First-principles data

We ran r2SCAN-D4//ωB97X-D3(BJ) on the gas-phase dissociative ionization e⁻ + SiMe3(OH) → SiMe3 + OH⁺ + 2 e⁻ (remark: not checked against measurements) and found that its thermochemical threshold energy at 0 K is 18.35 eV.

We ran TASK on CuAu-type LiBi (remark: not checked against measurements) and found that its product ρλ of resistivity and mean free path (constant mean free path, along a) is 8.32 ×10⁻¹⁶ Ω m², its product ρλ of resistivity and mean free path (constant mean free path, along c) is 18.0 ×10⁻¹⁶ Ω m² and its product ρλ of resistivity and mean free path (constant mean free path, averaged over directions) is 10.1 ×10⁻¹⁶ Ω m².

We ran optB88-vdW//r2SCAN+rVV10 on bis(ethylcyclopentadienyl)ruthenium adsorbed on 4H-SiC(0001) slab with every top-layer silicon atom terminated by one hydrogen atom (cell footprint 0.98 nm²) (remark: not checked against measurements; crowded by its periodic images; on the hexagonally stacked one of this polytype's two terraces) and found that its molecular adsorption energy (negative if bound) is -0.88 eV.

We ran PBEsol on r2SCAN geometries on W_Mo at the (110) stacking fault in MoSi$_{2}$ (space group I4/mmm) (rigid-body shift (1/4)[1$\bar{1}$1]) (remark: not checked against measurements) and found that its segregation energy (on the site nearest the fault plane, negative if bound) is 0.064 eV and its segregation energy (on the lowest site near the fault, negative if bound) is 0.001 eV.